1. Ga6Zr5Sc5 (Amm2): r²SCAN resistivity times mean free path along worst axis 43.9 ×10⁻¹⁶ Ω m²
2. RaBeSiO4 (Cm): r2SCAN shifted to the HSE06 gap onset of direct absorption at 1 per μm 7.09 eV, theoretical onset above band gap 1.30 eV, onset of direct absorption at 10 per μm 7.58 eV, direct absorption at 589 nm 0.00 per μm, efficiency of an ideal solar cell 0.5 μm thick by direct absorption 0.0 %
3. InY2SbO7 (Imma): r²SCAN gap slope with pressure 33.4 meV/GPa, theoretical gap slope with log volume -5.91 eV, theoretical least direct gap slope with log volume -5.91 eV, hydrostatic bulk modulus 177 GPa
4. Pt3Pd2V (P21/m): r²SCAN resistivity times mean free path along worst axis 19.7 ×10⁻¹⁶ Ω m²